| Formula | Space group | System | Method | Remark | Result |
|---|---|---|---|---|---|
| one Bi atom on suspended single-layer 1H-MoTe2 containing one Mo vacancy | - | - | HSE06+rVV10 on r2SCAN+rVV10 geometries | the same calculation in r2SCAN+rVV10 missed its lab check | binding strength at the deepest site, measured from the isolated atom (positive if bound) 3.44 eV; saddle-point energy for passing through, measured from the free-atom limit -1.10 eV; energy relative to an adatom on the pristine sheet at its deepest site -2.96 eV; transition-state energy for passing through the sheet, relative to an adatom on the pristine sheet -0.63 eV |
| Si2H6 on Si(100)(2×1) with a single OH and a single H on each dimer, the OH groups aligned on one side of the row | - | coverage 0.85 × 10¹⁴ cm⁻², molecular state | rev-vdW-DF2//r2SCAN+rVV10 | not checked against measurements; at best metastable, as a reacted form is lower in r2SCAN+rVV10 | adsorbate binding energy E_b (more negative = stronger binding) -0.36 eV |
| dissociative electron ionisation of an isolated PbO molecule (products: Pb, O⁺, 2 e⁻) | - | - | r2SCAN-D4//ωB97X-D3(BJ) | not checked against measurements; an atom's spin-orbit lowering may be too small | thermochemical threshold at 0 K 17.79 eV |
| otherwise H-terminated GaN(0001) | - | reaction Al(CH3)3(g) + NH2* → NH(Al(CH3)2)* + CH4(g) (exchange with a surface group; the two bonds swap partners) at a surface Ga atom, three-quarters of the surface atoms H-terminated, an adjacent Ga among them, A = 1.05 nm² per cell | transition-state theory on RPBE//r2SCAN+rVV10 | not checked against measurements; other bonds change too; the surface rearranged as it relaxed | log10 r (r in s⁻¹ per free site), from the gas phase at 1 Torr and 700 °C -4.5; log10 r (r in s⁻¹ per free site), from the gas phase at 1 Torr and 900 °C -3.8; log10 r (r in s⁻¹ per free site), from the gas phase at 1 Torr and 1100 °C -3.2 |
| Cl⁺ fragment ion production via e⁻ + RhCl(PF3)2 → Rh(PF3)2 + Cl⁺ + 2e⁻ in the gas phase | - | - | PBE0-D3(BJ)//ωB97X-D3(BJ) | not checked against measurements | thermochemical threshold at 0 K 16.62 eV |
| LaPt | Cmcm | (010) top surface, current along [100], single crystal with fully diffuse surfaces | r2SCAN + a Boltzmann size-effect model | not checked against measurements; its bulk resistivity comes from a calculation that missed its lab check | line resistivity at 295 K (5 nm CD, aspect ratio 1) 37.9 micro-ohm cm; line resistivity at 295 K (10 nm CD, aspect ratio 1) 28.2 micro-ohm cm; line resistivity at 295 K (20 nm CD, aspect ratio 1) 23.5 micro-ohm cm |
| Ti(CH3CH(CH3)O)4* → Ti(CH3CH(CH3)O)3* + CH3CH(CH3)O* on the Al-terminated Al3Ti(110) surface | - | - | optB88-vdW//rev-vdW-DF2 | this method puts whole depositions too far uphill | reaction energy relative to isolated adsorbed species, without coadsorbate interactions 0.25 eV |
| gas-phase dissociation OAc⁺ (rearranged) → CO2⁺ + CH3 | - | parent molecule: the neutral radical of the acetato ligand | ωB97M-V//ωB97X-D3(BJ) | not checked against measurements | ΔE of dissociation at 0 K 5.46 eV |
| MnOF⁺ + O dissociation channel of the isolated, rearranged MnO2F⁺ ion | - | - | ωB97M-V//ωB97X-D3(BJ) | not checked against measurements; unsure, as CCSD(T) disagrees; spin-contaminated | ΔE of dissociation at 0 K 4.27 eV |
| HfO2 (polar orthorhombic Pca2₁) doped with Sc on 12.5% of the cation sublattice and charge-balanced by vacancies on 3.12% of O sites | - | σ = 0, Hf28Sc4O62 SQS (one configuration), monodomain, direction 1 = longest axis, direction 3 = +P defined from the fluorite structure | r2SCAN+rVV10 | not checked against measurements | piezoelectric tensor component e33 -0.97 C m⁻²; piezoelectric tensor component e31 -0.88 C m⁻²; piezoelectric tensor component e32 -1.02 C m⁻²; piezoelectric tensor component e15 -0.07 C m⁻²; piezoelectric tensor component e24 0.59 C m⁻² |
| an O vacancy near the interface of Al2O3 on Ge(001) | - | 3.5 Å into the amorphous Al2O3 from interface 1, the upper (001) face of Ge against Al2O3, at a site bonded to 3 Al, Fermi level at the VBM of Ge, against O2 molecules | hybrid DFT (HSE06) | one site in one model; includes a wider rearrangement of the stack; not converged with the cell's size; a lower structure may be missing; not checked against measurements | defect formation energy in charge state +2 3.38 eV |
| In2O3 in the amorphous phase | - | In atom (bonded to 6 O; to 5 O without the defect; 3.70 Å from the defect) at an O vacancy holding two H (charge +2; as one H on metal and a hydroxyl; the missing O was bonded to 4 In; nearest metals In at 1.9 Å, In at 2.2 Å, In at 2.3 Å, In at 2.5 Å and In at 3.7 Å) | LAK on r2SCAN geometries | such values missed their lab check, which had only other elements; a learned potential made the glass | C_Q(¹¹⁵In) -318 MHz |
| nitrogen–phosphorus neutral-atom pair in isolation | - | lowest-energy electronic solution found, vs. two non-interacting atoms | scalar-relativistic Hartree-Fock | not checked against measurements | pair interaction energy at an interatomic distance of 0.35 Å 757.1 eV; pair interaction energy at an interatomic distance of 0.4 Å 536.3 eV; pair interaction energy at an interatomic distance of 0.45 Å 390.6 eV; pair interaction energy at an interatomic distance of 0.5 Å 292.4 eV; pair interaction energy at an interatomic distance of 0.6 Å 176.5 eV; pair interaction energy at an interatomic distance of 0.7 Å 114.2 eV |
| aqueous cleavage of the Si-C bond of Si(OH)3-CH=CH2 (a cluster model of a low-k film, as made or after a plasma) by OH⁻ | - | associative pathway, 3 additional explicit waters, etchant concentration 1 mol/L | r2SCAN-D4/SMD//B3LYP-D4 | this method missed its lab check | ΔG_RC relative to isolated reactants (T = 25 °C) -14.5 kJ/mol; ΔG‡(TS1) vs. separated reactants (Si–O formation, 25 °C) 44.3 kJ/mol; G_rel of the intermediate (adduct, 25 °C, separated reactants as reference) 27.5 kJ/mol; ΔG_TS2 relative to the free reactants (Si-C breaking with H transfer, T = 25 °C) 99.5 kJ/mol; Gibbs free energy of the product complex relative to the separated reactants at 25 °C -103.4 kJ/mol |
| alpha-alumina | R-3c, no. 167 | C_{Al}–V_{O} complex, charge +1, atom: Al with 5 O at 1.81 to 1.94 Å, 2.0 Å from the defect | PBEsol ΔSCF on r2SCAN geometries | such values missed their lab check, which had only other elements | change in aluminum 2p binding energy from its perfect-crystal value 0.71 eV |
| HfSiO4 glass | - | one H2O molecule, lowest-energy interstitial site of one cell, centre 2.44 Å from the nearest pristine host atom, shortest contact with the host H···O 1.57 Å, static configuration | r2SCAN+rVV10 | a learned potential made the glass; bonds of the glass change; for the intact gas, which may also react with the glass | QTAIM charge of the molecule -0.03 e; maximum intramolecular bond distance 1.034 Å; Δr_max of the host atoms 0.98 Å; deformation energy of the glass 2.16 eV |